DFT results

Compound & Space group & Functional & Remark & Result \\
\hline
NaSr2O6I & R-3, rhombohedral & DFT (LDA) & - & m_h* (harmonic average over directions) 2.350 m_0 \\
NaYOsH6 & F-43m, cubic & r²SCAN+rVV10+SOC & - & m_h* (harmonic average over directions) 4.578 m_0 \\
Mg4SSe2Te & Pmm2, orthorhombic & HISS & doubtful & m_h* (harmonic average over directions) 0.645 m_0 \\
Ba2Ga2O5 & Imma & hybrid DFT (HSE06) & doubtful & m_h* (harmonic average over directions) 1.319 m_0 \\
BeLi2Cl4 & I-42m & WC & doubtful & m_h* (harmonic average over directions) 3.358 m_0 \\
Cu2SiS3 & Imm2, orthorhombic & TM & doubtful & m_h* (harmonic average over directions) 1.212 m_0 \\
calcium ferrate(VI) (CaFeO4) & I41/a, tetragonal & DFT-PBEsol & - & m_h* (harmonic average over directions) 2.966 m_0; Voigt–Reuss–Hill shear modulus 33.66 GPa; E_Hill 89.38 GPa; maximum site-projected spin moment 1.183 Bohr magnetons; Hill-averaged Poisson ratio 0.328 \\
Ca6ZrSe2S6 & Fm-3m & DFT (r2SCAN) & - & m_h* (harmonic average over directions) 0.644 m_0 \\
BaAgAsO4 & Cmcm, orthorhombic & DFT (LDA) & - & m_h* (harmonic average over directions) 1.581 m_0 \\
Pb2HfSnO6 & Imm2, orthorhombic & DFT (r2SCAN) & - & m_h* (harmonic average over directions) 1.653 m_0 \\
RbK4CuO2Se & P4/mmm, tetragonal & r²SCAN+D4 & doubtful & m_h* (harmonic average over directions) 3.484 m_0 \\
SrCa3S4 & R-3m, rhombohedral & mTASK & - & m_h* (harmonic average over directions) 0.629 m_0 \\
LuTaO4 & Cmc21 & DFT-PBEsol & - & m_h* (harmonic average over directions) 1.846 m_0; Voigt–Reuss–Hill shear modulus 66.12 GPa; E_Hill 164.5 GPa; Hill-averaged Poisson ratio 0.244; isotropic aggregate V_P 4.673 km/s \\
TlCdBiCl6 & P312, trigonal & MGGAC & - & m_h* (harmonic average over directions) 1.859 m_0 \\
KTlS5 & Cm, monoclinic & HLE16 & - & m_h* (harmonic average over directions) 2.682 m_0 \\
NaLi2VS2Se2 & Cmm2 & hybrid DFT (HSE06) & doubtful & m_h* (harmonic average over directions) 2.647 m_0 \\
YScNb2O8 & P2, monoclinic & DFT-PBEsol & - & m_h* (harmonic average over directions) 1.873 m_0; highest zone-center phonon frequency of the computed cell 799.5 cm^-1 \\
La2FeAlO6 & I4/m, tetragonal & HISS & not the ground state & m_h* (harmonic average over directions) 1.525 m_0; maximum site-projected spin moment 4.206 Bohr magnetons \\
Hf2TiRu3Fe3Si3 & Imm2, orthorhombic & DFT-PBEsol & doubtful: the gap is so narrow that the bands may be inverted & m_h* (harmonic average over directions) 0.203 m_0 \\
CsZnP & P63/mmc, hexagonal & DFT (r2SCAN) & - & m_h* (harmonic average over directions) 0.221 m_0 \\
CdSb2S4 & C2/m, monoclinic & rVV10 & - & m_h* (harmonic average over directions) 0.734 m_0; Voigt–Reuss–Hill shear modulus 10.79 GPa; E_Hill 29.11 GPa; highest zone-center phonon frequency of the computed cell 295.3 cm^-1; Hill-averaged Poisson ratio 0.349 \\
KRb2Sc3Te6 & Cm, monoclinic & DFT (r2SCAN) & doubtful & m_h* (harmonic average over directions) 0.364 m_0 \\
Cd3HgS3Te & R3m, rhombohedral & r²SCAN+rVV10 & - & m_h* (harmonic average over directions) 0.238 m_0 \\
TlPbTeBr & R3m & WC & - & m_h* (harmonic average over directions) 0.479 m_0 \\